Calculations on AlCuCo (No. 107) with DFT-PBE yield a formation energy of -0.21 eV/atom.
Calculations on Ni6PtMn (No. 123) with DFT-PBEsol yield a magnetization M of 0.81 μB per atom.
Calculations on the (11-20) face of AlMg4Sb (No. 166) (9.4 Å film) with DFT-PBEsol yield a work function φ of 3.66 eV.
With DFT-PBEsol, we obtain for a neutral tin-on-silicon antisite in ordered Sn0.5Si0.5O2 (No. 65) (24-atom cell) a theoretical maximum gap around the Fermi energy of 2.320 eV and a theoretical energy separation between the highest filled and lowest empty states of 2.320 eV.
Calculations on an aluminum-for-germanium substitution (next to 2 S and 1 Se) in a sheet of ordered GeS0.5Se0.5 (25% Al) with LAK (remark: doubtful) yield a net magnetic moment of the simulation cell (spin only) of 1 μB.
Calculations on the (110) face of ordered Sn0.5Ge0.5Sb (No. 122) (8.6 Å film) with DFT-r2SCAN yield a work function φ of 4.29 eV.
With vdW-DF-cx, we obtain for a neutral H interstitial in rutile NiF2 (P42/mnm) (24-atom cell, F-rich) (remark: doubtful: it includes the strain energy of another functional's geometry) a formation energy E_f of 1.11 eV.
Calculations on the (001) face of KSbSe2 (No. 13) (6.3 Å film) with HSE06@PBE yield a CBM depth below vacuum of 3.59 eV.
Calculations on VTaSe8 (No. 89) with DFT-PBE yield a crystallographic density D_x of 6.383 g/cm^3, a mean nearest-neighbour (NN) spacing of 2.593 Å, a cell length a of 5.921 Å, a c-axis length of 6.408 Å and an average distance from Se to its 5 nearest neighbors of 2.765 Å.
With DFT-PBEsol, we obtain for a (110) film of InAs (about 9 Å thick, with P for the outermost As) an ionisation energy of 5.12 eV.
With DFT-r2SCAN, we obtain for a neutral Si-on-Ge antisite (site 8 of 9) in Ge3Si (Cm) (36-atom cell, Ge-rich) (remark: doubtful: it includes the strain energy of another functional's geometry) a formation energy E_f of 0.02 eV.
Calculations on Sb6Se2Te7 (No. 12) with r²SCAN+D3(BJ) yield an atomic volume of 31.6 Å^3/atom.